First-principles data

hydroxylated (001) face of anatase-phase TiO$_2$ bearing 4.7 terminal OH groups per square nanometer, surface Ti atom (bonded to 5 O, and to O of the adsorbate; 1.6 Å below the adsorbate-free surface's top heavy atom) beside intact adsorbed BuOH, surface coverage 0.78 nm⁻² by PBEsol ΔSCF on r²SCAN+rVV10 geometries (remark: the real surface's full reconstruction is left out; its calibration, in a metal, may not carry over; less sure for a transition metal in a compound) => Ti 2p3/2 binding energy (referenced to the vacuum level of the adsorbate-free surface, calibrated to one measured line) 463.08 eV
orthorhombic Hf0.5Zr0.5O2 between TiN(111) electrodes with 5.6 more O per nm², Ti atom (bonded to 3 N at 2.01 to 2.09 Å, 2 O at 2.11 to 2.36 Å and 1 F at 2.56 Å; bonded to the added F; in the electrode's outer plane that the polarization points towards) at interstitial F (2.4 Å into the orthorhombic Hf0.5Zr0.5O2 from the electrode's outer plane that the polarization points towards) in a stack by LAK ΔSCF on r²SCAN geometries (remark: atoms' shifts narrowly missed their lab check; one small model of the interface; the oxide has a head-to-head domain wall) => Ti 2p3/2 CEBE (zero at E$_F$, scale calibrated to one measured line) 454.73 eV, ΔE$_B$(Ti 2p) relative to the electrode-interior average without the defect -0.30 eV
amorphous Al$_2$O$_3$ capacitor with TiN(001) electrodes, Ti atom (bonded to 6 N at 2.01 to 2.26 Å; bonded to the added N; in the electrode's outer plane) at N on O's site (2.1 Å into the amorphous Al2O3 from the electrode's outer plane) in a stack by r²SCAN ΔSCF (remark: atoms' shifts narrowly missed their lab check; one small model of the interface; the stack has a lower, rebuilt form) => Ti 2p3/2 CEBE (zero at E$_F$, scale calibrated to one measured line) 455.49 eV, ΔE$_B$(Ti 2p) relative to the electrode-interior average without the defect 0.31 eV
clean TiN(100), surface Ti atom (bonded to 5 N, and to Ga of the adsorbate; level with the adsorbate-free surface's top heavy atom) beside the adsorbed product of the step GaMe3 → GaMe2* + Me*, surface coverage 0.86 nm⁻² by PBEsol ΔSCF on r²SCAN+rVV10 geometries (remark: its lab check passed, but had no case like this; the program warned about the relaxation's electronic state; its calibration, in a metal, may not carry over; the product may have lower forms) => BE(Ti 2p3/2) relative to the Fermi edge with single-line experimental calibration 454.69 eV
uncovered (110) face of tungsten, Ti atom (in Cl3Ti; bonded to 3 Cl, and to 4 W of the surface) of the adsorbed product of the step TiCl4 → TiCl3* + Cl*, surface coverage 0.88 nm⁻² by r²SCAN ΔSCF on r²SCAN+rVV10 geometries (remark: its lab check passed, but had no case like this; its calibration, in a metal, may not carry over; the product may have lower forms; less sure for a transition metal in a compound) => BE(Ti 2p3/2) relative to the Fermi edge with single-line experimental calibration 454.69 eV
Ru(0001) with one hcp-bound O atom per four top-layer Ru atoms (2×2 periodicity), Ti atom (in Br3Ti; bonded to 3 Br, and to O and 2 Ru of the surface) of reacted TiBr4 (split into Br3Ti (on O and Ru) and Br (on Ru)), surface coverage 0.99 nm⁻² by r²SCAN ΔSCF on r²SCAN+rVV10 geometries (remark: its lab check passed, but had no case like this; its calibration, in a metal, may not carry over; other products may be lower; less sure for a transition metal in a compound) => BE(Ti 2p3/2) relative to the Fermi edge with single-line experimental calibration 455.16 eV
uncovered (0001) face of titanium, surface Ti atom (bonded to H and 9 Ti, and to 2 O of the adsorbate; 0.1 Å below the adsorbate-free surface's top heavy atom) beside reacted HCOOH (split into CHO2 (on Ti) and H (on Ti)), surface coverage 0.84 nm⁻² by PBEsol ΔSCF on r²SCAN+rVV10 geometries (remark: its lab check passed, but had no case like this; other products may be lower) => BE(Ti 2p3/2) relative to the Fermi edge with single-line experimental calibration 453.91 eV, Ti 2p3/2 chemical shift referenced to the substrate's own Ti 2p3/2 line 0.18 eV
TiSi$_2$(001) (Strukturbericht C54, clean surface), surface Ti atom (bonded to 8 Si, and to Cl of the adsorbate; 0.1 Å above the adsorbate-free surface's top heavy atom; one of 3 alike) beside reacted InCl3 (split into In (on Si) and 3 × Cl (on Ti)), surface coverage 0.64 nm⁻² by r²SCAN ΔSCF on r²SCAN+rVV10 geometries (remark: its lab check passed, but had no case like this; the thin slab distorts; the surface is metastable, as it has a lower form; its calibration, in a metal, may not carry over; other products may be lower) => BE(Ti 2p3/2) relative to the Fermi edge with single-line experimental calibration 454.24 eV
TiN(001)/m-ZrO$_2$(010)/TiN(001) (+5.5 O/nm²), Ti atom (bonded to 5 N at 1.96 to 2.19 Å and 1 Cl at 2.49 Å; bonded to the added Cl; 2.4 Å into the electrode from the electrode's outer plane) at Cl on N's site (in the electrode's outer plane) in a stack by LAK ΔSCF on r²SCAN geometries (remark: atoms' shifts narrowly missed their lab check; one small model of the interface) => Ti 2p3/2 CEBE (zero at E$_F$, scale calibrated to one measured line) 454.97 eV, ΔE$_B$(Ti 2p) relative to the electrode-interior average without the defect 0.05 eV
TiN(001)/amorphous SiO$_2$/TiN(001) with an excess of 1.7 O atoms nm⁻², Ti atom (bonded to 1 O at 1.84 Å and 5 N at 2.10 to 2.22 Å; bonded to the added O; in the electrode's outer plane) at interstitial O (1.8 Å into the amorphous SiO2 from the electrode's outer plane) in a stack by LAK ΔSCF on r²SCAN geometries (remark: atoms' shifts narrowly missed their lab check; one small model of the interface) => Ti 2p3/2 CEBE (zero at E$_F$, scale calibrated to one measured line) 455.81 eV, ΔE$_B$(Ti 2p) relative to the electrode-interior average without the defect 0.84 eV
monoclinic HfO2(010) between TiN(001) electrodes, Ti atom (bonded to 4 N at 2.02 to 2.10 Å and 1 O at 2.35 Å; 2.2 Å from the defect's centre; in the electrode's outer plane) at an N vacancy (in the electrode's outer plane) in a stack by r²SCAN ΔSCF (remark: atoms' shifts narrowly missed their lab check; one small model of the interface; the stack has a lower, rebuilt form) => Ti 2p3/2 CEBE (zero at E$_F$, scale calibrated to one measured line) 454.75 eV, ΔE$_B$(Ti 2p) relative to the electrode-interior average without the defect -0.34 eV
a-Ta$_2$O$_5$ functionalized with OH at 4.7 groups/nm², Ti atom (in Cl3Ti; bonded to 3 Cl, and to 3 O of the surface) of the adsorbed product of the step O-H* + TiCl4 → O-TiCl3* + HCl, surface coverage 0.79 nm⁻² by HSE06 ΔSCF on r²SCAN+rVV10 geometries (remark: its lab check passed, but had no case like this; one small patch, and a learned potential made the glass; the surface is metastable, as it has a lower form; its calibration, in a metal, may not carry over; the product may have lower forms; less sure, as electrons probably drifted into a level that the hole pulls down; less sure for a transition metal in a compound) => Ti 2p3/2 binding energy (referenced to the vacuum level of the adsorbate-free surface, calibrated to one measured line) 463.08 eV
uncovered (111) face of copper, Ti atom (bonded to 4 O) of intact adsorbed Ti(OiPr)4, surface coverage 0.67 nm⁻² by PBEsol ΔSCF on r²SCAN+rVV10 geometries (remark: its lab check passed, but had no case like this; its calibration, in a metal, may not carry over; less sure for a transition metal in a compound) => BE(Ti 2p3/2) relative to the Fermi edge with single-line experimental calibration 456.22 eV
uncovered (110) face of molybdenum, Ti atom (bonded to 4 Br, and to 4 Mo of the surface) of intact adsorbed TiBr4, surface coverage 0.89 nm⁻² by RPBE ΔSCF on r²SCAN+rVV10 geometries (remark: its lab check passed, but had no case like this; partly dissociated, with a bond stretched by over 18%; its calibration, in a metal, may not carry over; at best metastable, as a reacted form is lower; less sure for a transition metal in a compound) => BE(Ti 2p3/2) relative to the Fermi edge with single-line experimental calibration 453.94 eV